DFT results

Crystal	Case	Method	Remark	ΔBE(C 1s) relative to C bonded to 3 H and 1 N in Hf(NEtMe)4(g) [eV]
SiO2(101) (α-cristobalite, single SiOH: 4.9 nm⁻²)	C atom (in C6H17HfN2O; bonded to 3 H and N; 3.9 Å above the adsorbate-free surface's top heavy atom) of the adsorbed product of the step O-Hf(NEtMe)3* + H2O → O-Hf(NEtMe)2(OH)* + HNEtMe (earlier: Hf(NEtMe)4 binds at O-H and loses NEtMe as HNEtMe), adsorbate coverage of 0.61 per nm²	PBEsol ΔSCF on r2SCAN+rVV10 geometries	not checked against measurements; the product may have lower forms	-0.11